{"formula": "amorphous InGaZnO4 of low density (5.53 g/cm³)", "case": "O atom (bonded to 3 In and 1 Zn at 1.93 to 2.47 Å), defect-free, quenched sample 6", "xc": "DFT-r2SCAN", "remark": "such values missed their lab check; a learned potential made the glass; the sign means little, as η is near 1", "¹⁷O quadrupole coupling C_Q (eQV_zz/h) [MHz]": 1.96, "quadrupolar asymmetry parameter ηQ": 0.90}
{"formula": "H-terminated Si(100)-(2×1) (one H per dimer atom)", "case": "band of the antisymmetric C-H stretch of CH2 bonded to two C (mixed with the antisymmetric C-H stretch of CH2 bonded to C and Si; one mode per cell) at the reacting site after the step Si-H* + Si(nPr)(OMe)3 → Si-Si(nPr)(OMe)2* + MeOH, supercell cross-section 1.2 nm²", "xc": "r2SCAN+rVV10", "remark": "the product may have lower forms", "harmonic normal-mode frequency [cm⁻¹]": 3023, "anharmonic vibrational frequency in the Morse approximation [cm⁻¹]": 2892, "ν̃_harm with H replaced by ²H [cm⁻¹]": 2236}
{"formula": "the reaction AlClI* → AlCl* + I* on Al/Rh-terminated RhAl(110)", "xc": "harmonic transition-state theory on rev-vdW-DF2", "remark": "this method missed its lab check on barriers; DFT didn't follow the whole path", "log10 kb (s⁻¹ per site, unit coverages) at 300 °C": 6.4}
{"formula": "amorphous SiO₂ film surface with an areal OH density of 4.1/nm²", "case": "reaction O-H* + Hf(MeCp)2Me2 → O-Hf(MeCp)2Me* + CH4 (Hf(MeCp)2Me2 = dimethylbis(methylcyclopentadienyl)hafnium) at a full inhibitor layer of acetic acid (bound by AcOH + OH* → C2H3O2* + H2O; 3.4 per nm²), A = 1.45 nm², P = 10 Pa", "xc": "transition-state theory on HSE06-D3(BJ)//r2SCAN+rVV10", "remark": "not checked against measurements; one patch of a glass that a learned potential made; the slab has a lower form; with estimated vibrations", "base-10 logarithm of the unimolecular rate constant from the adsorbed state in s⁻¹ at 250 °C": -4.4}
{"formula": "am-Al₂O₃ with a surface OH concentration of 7.2 per nm²", "case": "surface Al atom (bonded to 4 O, and to O of the adsorbate; 3.2 Å below the adsorbate-free surface's top heavy atom; one of 2 alike) beside reacted MeCHO (bonded to the surface, from which H2O came loose), surface concentration Γ = 0.90 nm⁻²", "xc": "PBEsol ΔSCF on r2SCAN+rVV10 geometries", "remark": "one small patch, and a learned potential made the glass; the surface is metastable, as it has a lower form; its calibration, in a metal, may not carry over; other products may be lower", "BE(Al 2p3/2) relative to E_vac of the surface prior to adsorption (single-line experimental calibration) [eV]": 79.46}
{"formula": "reaction Ir(MeCp)(chd)* → Ir(cyclo[C(CH2)CHCHCHCH])(chd)* + H* on Ir(211)", "case": "chd: 1,3-cyclohexadiene", "xc": "r2SCAN+rVV10//rev-vdW-DF2", "remark": "this method puts whole depositions too far uphill; a pose with a barely broken bond is lower", "energy of reaction with all species adsorbed separately [eV]": -1.37}
{"formula": "(010) 180° domain wall in orthorhombic Pca21 HfO₂", "case": "at +1% equibiaxial strain across the polar axis, tetragonal pattern retained and polar layers in register", "xc": "DFT-PBEsol", "remark": "not checked against measurements", "areal energy density of the domain wall [mJ/m²]": 348.9, "rigid-wall hopping barrier for one step, O staying in its cation tetrahedron [mJ/m²]": 87.4, "ΔP across the wall (O staying in its cation tetrahedron) [μC/cm2]": 102.0}
{"formula": "Rh", "sg": "Fm3̄m, no. 225", "case": "oxygen interstitial defect (Oᵢ), energetically preferred site, O with 4 neighboring Rh, referenced to O₂ gas", "xc": "RPBE on rescaled r2SCAN geometries", "remark": "the same calculation in r2SCAN missed its lab check on heats of solution", "heat of solution without zero-point correction [eV]": 1.42, "heat of solution with the ZPE correction calculated in r2SCAN [eV]": 1.49}
{"formula": "single gas-phase pair of neutral K and I atoms", "case": "lowest state found, E(AB) − E(A) − E(B)", "xc": "scalar-relativistic CCSD(T)", "remark": "not checked against measurements", "two-body interaction energy at 0.4 Å separation [eV]": 3232.4, "two-body interaction energy at 0.45 Å separation [eV]": 2358.8, "two-body interaction energy at 0.5 Å separation [eV]": 1774.6, "two-body interaction energy at 0.6 Å separation [eV]": 1031.3, "two-body interaction energy at 0.7 Å separation [eV]": 621.1, "two-body interaction energy at 0.8 Å separation [eV]": 399.6}
{"formula": "the reaction CHCCC* → CHC* + C2* on Mo(110)", "xc": "optB88-vdW//rev-vdW-DF2", "remark": "the same calculation in rev-vdW-DF2 missed its lab check", "barrier height from the adsorbed reactant to the transition state [eV]": 0.56}
{"formula": "In₃Cs₂", "sg": "I4/mmm, no. 139", "case": "after r2SCAN structural relaxation", "xc": "DFT-r2SCAN", "remark": "its Fermi surface is small, so slight doping could change this greatly; it has a gap, or nearly one, in some functional, so may be no metal", "ρ₀λ product along a (constant mean free path approximation) [×10⁻¹⁶ Ω m²]": 593, "resistivity–mean free path product for transport along c, constant-λ approximation [×10⁻¹⁶ Ω m²]": 4290, "resistivity × mean free path (constant MFP, based on direction-averaged conductivity) [×10⁻¹⁶ Ω m²]": 832}
{"formula": "tungstenite (WS₂)", "sg": "P6₃/mmc, no. 194", "case": "vacancy–vacancy complex (VW–VW), 2H polytype, at the measured lattice, charge 0, atom: S with 1 S at 2.10 Å and 1 W at 2.33 Å, bonded to the defect's own S", "xc": "DFT-r2SCAN", "net Bader charge on S in the ground state [e]": -0.21}
{"formula": "single gas-phase pair of neutral Ca and Te atoms", "case": "lowest electronic state found, head-on collision, vs. center-of-mass energy", "xc": "scalar-relativistic ωB97M-V", "remark": "not checked against measurements", "minimum approach distance at an energy of 1000 eV [angstrom]": 0.607, "minimum approach distance at an energy of 3000 eV [angstrom]": 0.4148}
{"formula": "amorphous In-Ga-Zn-O (In:Ga:Zn = 3:2:1)", "case": "O atom (bonded to 3 In and 1 Ga; 3.02 Å from the defect) at an O vacancy holding two H (charge +2; as one H on metal and a hydroxyl; the missing O was bonded to 2 In, 1 Ga and 1 Zn; nearest metals Ga at 1.9 Å, Zn at 2.4 Å, In at 2.7 Å, In at 3.0 Å and In at 3.7 Å)", "xc": "DFT-r2SCAN", "remark": "not checked against measurements; a learned potential made the glass; without the cell's charged background, about 0.2 eV higher per unit of positive charge; with the core hole its sign may differ", "initial-state chemical shift of the O 1s binding energy from its mean in the defect-free film [eV]": -0.05, "initial-state O 1s core-level binding energy shift relative to the same atom in the defect-free structure [eV]": 0.26}
{"formula": "a shorted capacitor of wurtzite Al0.75Sc0.25N (0001) between Ni(111) electrodes", "case": "8 cation planes thick, ordered alloy with zigzag chains of the rarer cation, fcc Ni strained to fit the film, abrupt single-domain model, planes counted from the interface that the polarization points away from", "xc": "r2SCAN+rVV10", "remark": "not checked against measurements", "out-of-plane polar displacement of cations relative to anions in cation layer 7 [angstrom]": 0.56, "out-of-plane polar displacement of cations relative to anions in cation layer 8 [angstrom]": 0.60}
{"formula": "amorphous In-Ga-Zn-O (In:Ga:Zn = 3:1:1)", "case": "In atom (neighbours O at 2.12, 2.13, 2.19, 2.22 and 2.26 Å; nearest metal Ga at 2.98 Å; 2.14 Å from the defect) at an O vacancy (charge +1; the missing O was bonded to 3 In; nearest metals In at 2.1 Å, In at 2.1 Å, In at 2.1 Å, Ga at 3.5 Å and In at 3.8 Å)", "xc": "HSE06 on r2SCAN geometries", "remark": "not checked against measurements; a learned potential made the glass; this method's Ga and In couplings were 30 to 70% too small in two measured radicals; the isotropic part lacks core polarization; this form is never the stable one in HSE06", "isotropic hyperfine constant A_iso of ¹¹⁵In [MHz]": 783, "principal value of A(¹¹⁵In) with the smallest magnitude [MHz]": 751, "¹¹⁵In hyperfine coupling tensor principal component (intermediate in magnitude) [MHz]": 754, "¹¹⁵In A-tensor principal value (largest by absolute value) [MHz]": 845}
{"formula": "amorphous In-Ga-Zn-O (In:Ga:Zn = 2:1:1)", "case": "Ga atom (bonded to 4 O; 2.47 Å from the defect) at an O vacancy holding two H (charge 0; as two H on metals; the missing O was bonded to 1 In, 1 Ga and 2 Zn; nearest metals In at 1.9 Å, Ga at 2.0 Å, Zn at 2.1 Å, Zn at 2.2 Å and Zn at 3.6 Å)", "xc": "LAK on r2SCAN geometries", "remark": "such values missed their lab check; a learned potential made the glass", "quadrupole interaction constant C_Q of the ⁷¹Ga nucleus [MHz]": 13.3}
{"formula": "bare NiSi(010), in the setting Pnma, whose b is the shortest axis", "case": "surface Ni atom (bonded to 4 Si, and to Cl of the adsorbate; 0.2 Å above the adsorbate-free surface's top heavy atom) beside intact adsorbed SnCl4, coverage 0.89 per nm²", "xc": "PBEsol ΔSCF on r2SCAN+rVV10 geometries", "remark": "its lab check passed, but had no case like this; the thin slab distorts; the surface is metastable, as it has a lower form; partly dissociated, with a bond stretched by over 18%; its calibration, in a metal, may not carry over; at best metastable, as a reacted form is lower", "EB(Ni 2p3/2) (EF = 0, calibrated to one experimental line) [eV]": 852.88}
{"formula": "beta-Si₃N₄", "case": "magnesium–carbon complex (MgSi–CSi), charge -2, C1 symmetry, further mode above the host's phonon bands: the highest of 2, largest on an N with 2 Si as neighbours", "xc": "DFT-r2SCAN", "remark": "further local modes may be missing", "mode frequency (harmonic) [cm⁻¹]": 1217}